KOsF6 (R-3) was studied in r2SCANh, where its formation energy equals -2.4 eV/atom.